rhombohedral Y3AuZn8 (space group No. 160) / r²SCAN / imaginary dielectric function ε2 (interband only) at 3 eV 12 / imaginary dielectric function ε2 (interband only) at 5 eV 7.6
tetragonal Ca4In3Sn (space group No. 123) / r²SCAN / imaginary dielectric function ε2 (interband only) at 3 eV 8.3 / imaginary dielectric function ε2 (interband only) at 5 eV 5.4
CdMn7O12 (space group Im-3) / r2SCAN+U / imaginary dielectric function ε2 (interband only) at 3 eV 2.0 / imaginary dielectric function ε2 (interband only) at 5 eV 8.3
orthorhombic Sc6Zn5Ge (space group No. 65) / r²SCAN / imaginary dielectric function ε2 (interband only) at 3 eV 14 / imaginary dielectric function ε2 (interband only) at 5 eV 8.2
Ba2Mg6Zn3 (space group P-62m) / r²SCAN / imaginary dielectric function ε2 (interband only) at 0.5 eV 99 / imaginary dielectric function ε2 (interband only) at 0.75 eV 57 / imaginary dielectric function ε2 (interband only) at 1 eV 41 / imaginary dielectric function ε2 (interband only) at 1.25 eV 29 / imaginary dielectric function ε2 (interband only) at 1.5 eV 17 / imaginary dielectric function ε2 (interband only) at 2 eV 7.7
tetragonal SrPdAgSb2 (space group No. 119) / r2SCAN+rVV10 / imaginary dielectric function ε2 (interband only) at 3 eV 11 / imaginary dielectric function ε2 (interband only) at 5 eV 6.8
tetragonal Zr2CoAu (space group No. 123) / r²SCAN / imaginary dielectric function ε2 (interband only) at 3 eV 13 / imaginary dielectric function ε2 (interband only) at 5 eV 10
tetragonal Fe2Rh3Pd (space group No. 123) / r²SCAN / imaginary dielectric function ε2 (interband only) at 0.5 eV 55 / imaginary dielectric function ε2 (interband only) at 0.75 eV 54 / imaginary dielectric function ε2 (interband only) at 1 eV 42 / imaginary dielectric function ε2 (interband only) at 1.25 eV 38 / imaginary dielectric function ε2 (interband only) at 1.5 eV 37 / imaginary dielectric function ε2 (interband only) at 2 eV 29